DFT results

LDA run on Y4RuCu3 (110) surface (space group P4/mmm), 4.8 Å thick film finished: work function = 2.69 eV
HISS run on Ti4W (010) surface (space group P2_1/m), 9.1 Å thick film finished: work function = 4.57 eV
optB88-vdW run on ZrIrP (100) surface (space group Pnma), 6.5 Å thick film finished: work function = 4.28 eV
EV93 run on RhNiCuGa (110) surface (space group F-43m), 10.2 Å thick film finished: work function = 4.22 eV
HISS run on VMo4Si3, slab cut parallel to the (101) plane, thickness: approx. 11 Å, indexing: ordered cell, substitution: W for outermost Mo finished: work function = 4.45 eV
r2SCAN run on Ba3Ag5, (110) film, about 9 Å thick, with Ca for the outermost Ba finished: work function = 2.92 eV
HISS run on Sc3NiZn2 (100) surface (space group Cmmm), 11.6 Å thick film finished: work function = 3.66 eV
HSE06 run on SrPdZnGa2 (100) surface (space group I-4m2), 6.6 Å thick film finished: work function = 3.47 eV
r2SCAN run on Ti4PdS8 (001) surface (space group I-4m2), 9.9 Å thick film (remark: doubtful) finished: work function = 5.49 eV
MGGAC run on Ti2In (11-20) surface (space group P6_3/mmc), 9.4 Å thick film finished: work function = 4.58 eV
LDA run on MoNi4 (100) surface (space group I4/m), 5.7 Å thick film finished: work function = 5.04 eV
WC run on Ca4Pt3 (10-11) surface (space group R-3m), 8.3 Å thick film finished: work function = 2.40 eV
r2SCAN run on Fe2Co2Ge (0001) surface (space group R-3m), 4.1 Å thick film finished: work function = 3.97 eV
r2SCAN run on orthorhombic ruthenium diboride (110) surface, 9.7 Å thick film finished: work function = 5.27 eV
r2SCAN run on Pt3Ga (101) surface (space group I4/mcm), 6.7 Å thick film (remark: doubtful: the cells may differ in a second way, such as a distortion that only some of them made, so their differences needn't come from the stated change) finished: work function = 5.23 eV
HSE06 run on ordered W0.5Mo0.5Si (110) surface (space group P4mm), 8.9 Å thick film finished: work function = 4.53 eV